First-principles data

ordered Mg0.25Cd0.25Zn0.5O (P-42m), neutral Mg-on-Zn antisite, cell size N_atoms = 32; r2SCAN; mean radial shift ⟨Δr⟩ of the defect's first neighbours (negative if inward): -0.009 Å; largest host-atom relaxation distance: 0.015 Å